DFT results

Calculations on pseudobrookite Sc2TiO5 (temperature: 900, bands: hse06, carriers: holes, doping: 19) with AMSET without the carriers' screening of phonons (r2SCAN's bands fitted to HSE06's, with spin-orbit coupling) yield an AMSET-calculated hole mobility μh at 900 K of 1 cm2/V·s, a second-best-axis μp at 900 K computed with AMSET of 1 cm2/V·s, a polar optical phonon (POP) fraction of intrinsic hole scattering at 900 K of 98 %, a 1/τ_POP (holes, pure crystal, 900 K) of 753.6 per ps, a μp from AMSET at 900 K and 10¹⁹ holes/cm³ of 1 cm2/V·s and a hole conductivity σp from AMSET (10¹⁹ holes/cm³, 900 K) of 2 S/cm.
With AMSET without the carriers' screening of phonons (r2SCAN's bands fitted to HSE06's, with spin-orbit coupling), we obtain for Ga2SiS in I-42d (temperature: 900, bands: hse06, carriers: holes, doping: 19) an AMSET-calculated hole mobility μh at 900 K of 13 cm2/V·s, a second-best-axis μp at 900 K computed with AMSET of 13 cm2/V·s, a polar optical phonon (POP) fraction of intrinsic hole scattering at 900 K of 87 %, a 1/τ_POP (holes, pure crystal, 900 K) of 133.2 per ps, a μp from AMSET at 900 K and 10¹⁹ holes/cm³ of 11 cm2/V·s and a hole conductivity σp from AMSET (10¹⁹ holes/cm³, 900 K) of 18 S/cm.
Calculations on Mg2Si2AsP3 in C2 with AMSET without the carriers' screening of phonons (r2SCAN's bands fitted to HSE06's, with spin-orbit coupling) yield an AMSET-calculated hole mobility μh at 900 K of 11 cm2/V·s, an AMSET thermopower at 900 K for 10¹⁹ cm⁻³ hole doping of 494 μV K⁻¹, a second-best-axis μp at 900 K computed with AMSET of 11 cm2/V·s, a 1/τ_POP (holes, pure crystal, 900 K) of 130.2 per ps, a polar optical phonon (POP) fraction of intrinsic hole scattering at 900 K of 83 % and a p-type power factor anisotropy at 900 K (AMSET, best-axis peak over worst-axis value at the same doping) of 1.2.
Calculations on TlBrF in P4/mbm (temperature: 900, bands: hse06, carriers: holes, doping: 19) with AMSET without the carriers' screening of phonons (r2SCAN's bands fitted to HSE06's, with spin-orbit coupling) yield an AMSET-calculated hole mobility μh at 900 K of 1 cm2/V·s, a second-best-axis μp at 900 K computed with AMSET of 1 cm2/V·s, a polar optical phonon (POP) fraction of intrinsic hole scattering at 900 K of 94 %, a 1/τ_POP (holes, pure crystal, 900 K) of 1802.3 per ps, a μp from AMSET at 900 K and 10¹⁹ holes/cm³ of 1 cm2/V·s and a hole conductivity σp from AMSET (10¹⁹ holes/cm³, 900 K) of 1 S/cm.
With AMSET without the carriers' screening of phonons (r2SCAN's bands fitted to HSE06's, with spin-orbit coupling), we obtain for HgIn4P4S in R3m an AMSET-calculated hole mobility μh at 900 K of 10 cm2/V·s, an AMSET-calculated p-type power factor maximized over carrier concentration at 900 K of 19.6 μW/(cm K²), an AMSET thermopower at 900 K for 10¹⁹ cm⁻³ hole doping of 474 μV K⁻¹, a ZT_max (p-type, T = 900 K, κph assumed) of 0.85, a second-best-axis μp at 900 K computed with AMSET of 12 cm2/V·s and a 1/τ_POP (holes, pure crystal, 900 K) of 202.9 per ps.
Calculations on BeGeAsP in Cc with AMSET without the carriers' screening of phonons (r2SCAN's bands fitted to HSE06's, with spin-orbit coupling) yield an AMSET-calculated hole mobility μh at 900 K of 113 cm2/V·s, an AMSET thermopower at 900 K for 10¹⁹ cm⁻³ hole doping of 437 μV K⁻¹, a second-best-axis μp at 900 K computed with AMSET of 103 cm2/V·s, a 1/τ_POP (holes, pure crystal, 900 K) of 30.9 per ps, a polar optical phonon (POP) fraction of intrinsic hole scattering at 900 K of 84 % and a hole conductivity σp from AMSET (10¹⁹ holes/cm³, 900 K) of 114 S/cm.
Calculations on Ba4ZrO6 in R-3c with AMSET without the carriers' screening of phonons (r2SCAN's bands fitted to HSE06's, with spin-orbit coupling) yield an AMSET-calculated hole mobility μh at 900 K of 0.0 cm2/V·s, an AMSET-calculated p-type power factor maximized over carrier concentration at 900 K of 0.9 μW/(cm K²), an AMSET thermopower at 900 K for 10¹⁹ cm⁻³ hole doping of 542 μV K⁻¹, a ZT_max (p-type, T = 900 K, κph assumed) of 0.07, a second-best-axis μp at 900 K computed with AMSET of 0.0 cm2/V·s and a 1/τ_POP (holes, pure crystal, 900 K) of 1274.5 per ps.
Calculations on Mg3CdO4 in Pmn21 with AMSET without the carriers' screening of phonons (r2SCAN's bands fitted to HSE06's, with spin-orbit coupling) yield an AMSET-calculated hole mobility μh at 900 K of 0.0 cm2/V·s, an AMSET-calculated p-type power factor maximized over carrier concentration at 900 K of 2.0 μW/(cm K²), an AMSET thermopower at 900 K for 10¹⁹ cm⁻³ hole doping of 621 μV K⁻¹, a ZT_max (p-type, T = 900 K, κph assumed) of 0.17, a second-best-axis μp at 900 K computed with AMSET of 0.0 cm2/V·s and a 1/τ_POP (holes, pure crystal, 900 K) of 889.0 per ps.
Calculations on Ba4TiO6 in R-3c with AMSET without the carriers' screening of phonons (r2SCAN's bands fitted to HSE06's, with spin-orbit coupling) yield an AMSET-calculated hole mobility μh at 900 K of 0.0 cm2/V·s, an AMSET-calculated p-type power factor maximized over carrier concentration at 900 K of 1.0 μW/(cm K²), an AMSET thermopower at 900 K for 10¹⁹ cm⁻³ hole doping of 505 μV K⁻¹, a ZT_max (p-type, T = 900 K, κph assumed) of 0.08, a second-best-axis μp at 900 K computed with AMSET of 0.0 cm2/V·s and a 1/τ_POP (holes, pure crystal, 900 K) of 1182.8 per ps.
Calculations on Ag2CdSiTe4 in I-42m (temperature: 900, bands: hse06, carriers: holes, doping: 19) with AMSET without the carriers' screening of phonons (r2SCAN's bands fitted to HSE06's, with spin-orbit coupling) yield an AMSET-calculated hole mobility μh at 900 K of 20 cm2/V·s, a second-best-axis μp at 900 K computed with AMSET of 20 cm2/V·s, a polar optical phonon (POP) fraction of intrinsic hole scattering at 900 K of 91 %, a 1/τ_POP (holes, pure crystal, 900 K) of 115.8 per ps, a μp from AMSET at 900 K and 10¹⁹ holes/cm³ of 18 cm2/V·s and a hole conductivity σp from AMSET (10¹⁹ holes/cm³, 900 K) of 28 S/cm.
With AMSET without the carriers' screening of phonons (r2SCAN's bands fitted to HSE06's, with spin-orbit coupling), we obtain for Ca2W3O8 in Cm an AMSET-calculated hole mobility μh at 900 K of 0.0 cm2/V·s, an AMSET-calculated p-type power factor maximized over carrier concentration at 900 K of 1.5 μW/(cm K²), an AMSET thermopower at 900 K for 10¹⁹ cm⁻³ hole doping of 567 μV K⁻¹, a ZT_max (p-type, T = 900 K, κph assumed) of 0.13, a second-best-axis μp at 900 K computed with AMSET of 0.0 cm2/V·s and a 1/τ_POP (holes, pure crystal, 900 K) of 748.2 per ps.
With AMSET without the carriers' screening of phonons (r2SCAN's bands fitted to HSE06's, with spin-orbit coupling), we obtain for Ba4In6O13 in Iba2 an AMSET-calculated hole mobility μh at 900 K of 4 cm2/V·s, an AMSET-calculated p-type power factor maximized over carrier concentration at 900 K of 2.0 μW/(cm K²), an AMSET thermopower at 900 K for 10¹⁹ cm⁻³ hole doping of 381 μV K⁻¹, a ZT_max (p-type, T = 900 K, κph assumed) of 0.16, a second-best-axis μp at 900 K computed with AMSET of 4 cm2/V·s and a 1/τ_POP (holes, pure crystal, 900 K) of 704.7 per ps.
Calculations on Sr3As4 in Fdd2 with AMSET without the carriers' screening of phonons (r2SCAN's bands fitted to HSE06's, with spin-orbit coupling) yield an AMSET-calculated hole mobility μh at 900 K of 2 cm2/V·s, an AMSET-calculated p-type power factor maximized over carrier concentration at 900 K of 6.8 μW/(cm K²), an AMSET thermopower at 900 K for 10¹⁹ cm⁻³ hole doping of 539 μV K⁻¹, a ZT_max (p-type, T = 900 K, κph assumed) of 0.50, a second-best-axis μp at 900 K computed with AMSET of 3 cm2/V·s and a 1/τ_POP (holes, pure crystal, 900 K) of 345.0 per ps.
With AMSET without the carriers' screening of phonons (r2SCAN's bands fitted to HSE06's, with spin-orbit coupling), we obtain for ordered Mg0.5Zn0.5Se0.5S0.5 in P3m1 an AMSET-calculated hole mobility μh at 900 K of 5 cm2/V·s, an AMSET-calculated p-type power factor maximized over carrier concentration at 900 K of 7.5 μW/(cm K²), an AMSET thermopower at 900 K for 10¹⁹ cm⁻³ hole doping of 458 μV K⁻¹, a ZT_max (p-type, T = 900 K, κph assumed) of 0.43, a second-best-axis μp at 900 K computed with AMSET of 7 cm2/V·s and a 1/τ_POP (holes, pure crystal, 900 K) of 339.5 per ps.
Calculations on Bi3ScS6 in P21/m (temperature: 900, bands: hse06, carriers: holes, doping: 19) with AMSET without the carriers' screening of phonons (r2SCAN's bands fitted to HSE06's, with spin-orbit coupling) yield an AMSET-calculated hole mobility μh at 900 K of 1 cm2/V·s, a second-best-axis μp at 900 K computed with AMSET of 2 cm2/V·s, a polar optical phonon (POP) fraction of intrinsic hole scattering at 900 K of 95 %, a 1/τ_POP (holes, pure crystal, 900 K) of 518.9 per ps, a μp from AMSET at 900 K and 10¹⁹ holes/cm³ of 1 cm2/V·s and a hole conductivity σp from AMSET (10¹⁹ holes/cm³, 900 K) of 2 S/cm.
With AMSET without the carriers' screening of phonons (r2SCAN's bands fitted to HSE06's, with spin-orbit coupling), we obtain for NbBr2Cl2 in Immm an AMSET-calculated hole mobility μh at 900 K of 0.0 cm2/V·s, an AMSET-calculated p-type power factor maximized over carrier concentration at 900 K of 0.1 μW/(cm K²), an AMSET thermopower at 900 K for 10¹⁹ cm⁻³ hole doping of 582 μV K⁻¹, a ZT_max (p-type, T = 900 K, κph assumed) of 0.01, a second-best-axis μp at 900 K computed with AMSET of 0.0 cm2/V·s and a 1/τ_POP (holes, pure crystal, 900 K) of 1385.7 per ps.
With AMSET without the carriers' screening of phonons (r2SCAN's bands fitted to HSE06's, with spin-orbit coupling), we obtain for HfSnS3 in Pnma an AMSET-calculated hole mobility μh at 900 K of 4 cm2/V·s, an AMSET-calculated p-type power factor maximized over carrier concentration at 900 K of 3.6 μW/(cm K²), an AMSET thermopower at 900 K for 10¹⁹ cm⁻³ hole doping of 418 μV K⁻¹, a ZT_max (p-type, T = 900 K, κph assumed) of 0.28, a second-best-axis μp at 900 K computed with AMSET of 4 cm2/V·s and a 1/τ_POP (holes, pure crystal, 900 K) of 434.7 per ps.
Calculations on LaBiSe3 in Cmcm with AMSET without the carriers' screening of phonons (r2SCAN's bands fitted to HSE06's, with spin-orbit coupling) yield an AMSET-calculated hole mobility μh at 900 K of 20 cm2/V·s, an AMSET-calculated p-type power factor maximized over carrier concentration at 900 K of 7.3 μW/(cm K²), an AMSET thermopower at 900 K for 10¹⁹ cm⁻³ hole doping of 279 μV K⁻¹, a ZT_max (p-type, T = 900 K, κph assumed) of 0.35, a second-best-axis μp at 900 K computed with AMSET of 21 cm2/V·s and a 1/τ_POP (holes, pure crystal, 900 K) of 254.1 per ps.
Calculations on ordered AgIn0.5Al0.5Se2 in I-4 with AMSET without the carriers' screening of phonons (r2SCAN's bands fitted to HSE06's, with spin-orbit coupling) yield an AMSET-calculated hole mobility μh at 900 K of 3 cm2/V·s, an AMSET-calculated p-type power factor maximized over carrier concentration at 900 K of 9.4 μW/(cm K²), an AMSET thermopower at 900 K for 10¹⁹ cm⁻³ hole doping of 536 μV K⁻¹, a ZT_max (p-type, T = 900 K, κph assumed) of 0.60, a second-best-axis μp at 900 K computed with AMSET of 3 cm2/V·s and a 1/τ_POP (holes, pure crystal, 900 K) of 316.5 per ps.
Calculations on Si2BP in I-42d with AMSET without the carriers' screening of phonons (r2SCAN's bands fitted to HSE06's, with spin-orbit coupling) yield an AMSET-calculated hole mobility μh at 900 K of 114 cm2/V·s, an AMSET-calculated p-type power factor maximized over carrier concentration at 900 K of 93.9 μW/(cm K²), an AMSET thermopower at 900 K for 10¹⁹ cm⁻³ hole doping of 468 μV K⁻¹, a ZT_max (p-type, T = 900 K, κph assumed) of 2.41, a second-best-axis μp at 900 K computed with AMSET of 118 cm2/V·s and a 1/τ_POP (holes, pure crystal, 900 K) of 27.6 per ps.
With AMSET without the carriers' screening of phonons (r2SCAN's bands fitted to HSE06's, with spin-orbit coupling), we obtain for ZnBeSe2 in I-42d an AMSET-calculated hole mobility μh at 900 K of 11 cm2/V·s, an AMSET-calculated p-type power factor maximized over carrier concentration at 900 K of 17.0 μW/(cm K²), an AMSET thermopower at 900 K for 10¹⁹ cm⁻³ hole doping of 468 μV K⁻¹, a ZT_max (p-type, T = 900 K, κph assumed) of 0.80, a second-best-axis μp at 900 K computed with AMSET of 11 cm2/V·s and a 1/τ_POP (holes, pure crystal, 900 K) of 207.1 per ps.
Calculations on TeSe3O in P1 with AMSET without the carriers' screening of phonons (r2SCAN's bands fitted to HSE06's, with spin-orbit coupling) yield an AMSET-calculated hole mobility μh at 900 K of 3 cm2/V·s, an AMSET-calculated p-type power factor maximized over carrier concentration at 900 K of 2.9 μW/(cm K²), an AMSET thermopower at 900 K for 10¹⁹ cm⁻³ hole doping of 449 μV K⁻¹, a ZT_max (p-type, T = 900 K, κph assumed) of 0.24, a second-best-axis μp at 900 K computed with AMSET of 2 cm2/V·s and a 1/τ_POP (holes, pure crystal, 900 K) of 489.0 per ps.
Calculations on SrTiN2 in P4/nmm with AMSET without the carriers' screening of phonons (r2SCAN's bands fitted to HSE06's, with spin-orbit coupling) yield an AMSET-calculated hole mobility μh at 900 K of 6 cm2/V·s, an AMSET-calculated p-type power factor maximized over carrier concentration at 900 K of 24.5 μW/(cm K²), an AMSET thermopower at 900 K for 10¹⁹ cm⁻³ hole doping of 553 μV K⁻¹, a ZT_max (p-type, T = 900 K, κph assumed) of 1.20, a second-best-axis μp at 900 K computed with AMSET of 8 cm2/V·s and a 1/τ_POP (holes, pure crystal, 900 K) of 373.4 per ps.